At the HSE06 on r2SCAN geometries level, an O atom (bonded to 1 Ga and 3 Zn at 1.91 to 2.03 Å) in amorphous InGaZnO₄ cooled from the melt at 3 K/ps (no defects, quench #8) (remark: such values missed their lab check; a learned potential made the glass) shows a quadrupole coupling C_Q of ¹⁷O of 2.16 MHz.